Simulation summary

## orthorhombic perovskite HgKF3
DFT (r2SCAN) results
density: 5.73 g/cm³
energy above competing phases: -2 meV/atom
cohesive energy: 2.96 eV/atom

## LiGdMo2O8 in P2/c, (100) surface
DFT (r2SCAN) results
surface energy: 0.3 J/m2

## Ti-Pd-Pt-Al compound TiPdPtAl7 in I4mm, No. 107, He interstitial defect (He(i))
DFT (r2SCAN) results
change of the cell's net moment with one He atom added: 0.00 μB

## Y-Ni compound Y6Ni23 in Fm-3m, No. 225, H interstitial defect (H(i))
DFT (r2SCAN) results
binding energy of one added H atom: 1.15 eV
volume that one added H atom takes up: -2.3 Å³
change of the cell's net moment with one H atom added: -0.99 μB

## CsGaS2-mC16 in C2/c
DFT (r2SCAN) results
energy of formation: -1.3 eV/atom

## zinc orthoperiodate (Zn5I2O12) in Pn-3, No. 201
DFT (r2SCAN) results
net moment: 0.0 μB/atom

## fluorite-type copper dialuminide
r2SCAN, from the Fermi surface results
mean plasma frequency: 8.20 eV

## Lu-Hf compound Lu2Hf3 in Cmme, No. 67, (010) facet
DFT (r2SCAN) results
work function: 2.9 eV

## Mg2As2O7 in P21/c
DFT (r2SCAN) results
depth of the self-trapped hole's level: 2.42 eV
hole self-trapping energy: 0.95 eV

## VSeS in Imma
DFT (r2SCAN) results
shear modulus: 26 GPa
Young's modulus: 68 GPa

## Al2MgTeSeS2 in R3m, No. 160, Mg-on-Al antisite (Mg(Al))
the study of a defect (r2SCAN+rVV10, against HSE06's band edges, with one trapped carrier's self-interaction removed) results
defect's formation energy in mid-gap, under the growth that favours it: 0.25 eV

## Mo3Co2Si3 (molybdenum cobalt silicide) in Pm, No. 6
DFT (r2SCAN) results
bulk modulus: 265 GPa

## TiTaNbMo2Tc2 in Pnma, element: Tc, temperature: 2000, vacancies: 2
PET-MAD, by classical dynamics results
remark: an upper limit
log10 of Tc's tracer diffusion coefficient (or its upper limit) at 2000 K with 2% of its sites empty, in dynamics under a universal potential: -8.10 cm²/s

## magnesium orthosilicate (Mg2SiO4) in Pmma, No. 51
DFT (r2SCAN) results
net moment: 0.0 μB/atom

## BaLuAgSe3 (barium lutetium silver selenide) in Cmcm, No. 63
hybrid DFT (HSE06) results
calculated least direct gap: 2.39 eV

## Ba3Sc2O6 (barium scandium oxide) in R-3c, No. 167
DFT (r2SCAN) results
bulk modulus: 100 GPa

## BiZr4Te3 (bismuth zirconium telluride) in Pmmn, No. 59
r2SCAN+rVV10 results
bulk modulus: 50 GPa

## TlB3O5 in C2/c
DFT (r2SCAN) results
energy of formation: -2.3 eV/atom

## Re2MnNi4As4TeO26 in P-1, No. 2
r2SCAN+U+rVV10 results
remark: the magnetic order is undecided
net moment: 0.0 μB/atom

## BeNa2SiSe4 in I-4, No. 82
DFT (r2SCAN) results
volume: 23 Å³/atom

## iron(III) tantalate (FeTaO4) in P2/c, No. 13
hybrid DFT (HSE06) results
volume: 12 Å³/atom

## TaAsO5 in Ama2, No. 40
DFT (r2SCAN) results
density: 5.23 g/cm³
energy above competing phases: 25 meV/atom
cohesive energy: 5.78 eV/atom

## AgCuPt2Sr5Sb4Cl2 in R3m, No. 160
r2SCAN+rVV10, for its lowest face results
surface energy: 0.19 J/m²
work function: 4.25 eV

## CaCdBeSeO4F4 in I-4m2, No. 119
hybrid DFT (HSE06) results
calculated band gap: 6.1 eV

## HgCu2SiTeS3 in Cm, No. 8, (11-1) facet
DFT (r2SCAN) results
remark: may be polar
surface energy: 0.4 J/m2

## W3Si8N14 in P-6m2
DFT (r2SCAN) results
density: 6.03 g/cm³
energy above competing phases: 73 meV/atom
cohesive energy: 6.19 eV/atom

## V-Ru-Pt compound V4RuPt7 in Cmm2, No. 35
DFT (LDA) results
density: 16.76 g/cm³
energy above competing phases: 39 meV/atom
states at Fermi level: 0.81 per eV per atom

## Li5Ti10B24 (lithium titanium boride) in P2/m, No. 10
DFT (r2SCAN) results
density: 3.31 g/cm³
cohesive energy: 6.11 eV/atom
states at Fermi level: 0.128 per eV per atom

## MoTeS in Pnnm, No. 58
r2SCAN+rVV10 results
bulk modulus: 47 GPa

## Ho2MgZrO6 (holmium magnesium zirconium oxide) in P21/c, No. 14
hybrid DFT (HSE06) results
density: 7.45 g/cm³

## TlGeCl3 in P212121, No. 19
r2SCAN+rVV10 results
calculated band gap: 3.6 eV

## TiIn3Se3S2 in Pm, No. 6
hybrid DFT (HSE06) results
calculated band gap: 0.0 eV